Simulation summary

With DFT (r2SCAN), we obtain for O_i at the SiO2/Al0.25Ga0.75N interface for both polarities of Al0.25Ga0.75N (0.3 Å into the amorphous SiO2 from interface 2, the N face, (000-1), of Al0.25Ga0.75N against SiO2, bonded to 1 Ga + 1 O + 1 Si at charge +2, bonded to 1 Ga + 1 Si at charge -2) (remark: one site in one model; the defect moves or rebonds away from this site; not converged with the cell's size; an unsure charge correction; its depth differs with its charge; the same calculation in HSE06 missed its lab check) a transition level above valence band of Al0.25Ga0.75N (0/-2) of 1.43 eV.
With TASK, we obtain for an N vacancy with added 2 H near the interface of Al2O3 on Al0.25Ga0.75N(0001) (1.5 Å into the Al0.25Ga0.75N from interface 1, the Ga face, (0001), of Al0.25Ga0.75N against Al2O3) (remark: one site in one model; the passivant doesn't stay bonded at the defect; the defect moves or rebonds away from this site; an unsure charge correction; its depth differs with its charge; the same calculation in HSE06 missed its lab check) a transition level above valence band of Al0.25Ga0.75N (+5/+3) of 1.05 eV.
Calculations on an N vacancy with added H near the interface of Si3N4 on the polar faces of Al0.25Ga0.75N (1.4 Å into the amorphous Si3N4 from interface 2, the N face, (000-1), of Al0.25Ga0.75N against Si3N4) with TASK (remark: one site in one model; one charge is only metastable; the passivant doesn't stay bonded at the defect; its depth differs with its charge; the same calculation in HSE06 missed its lab check) yield a transition level above valence band of Al0.25Ga0.75N (+2/+1) of 4.58 eV.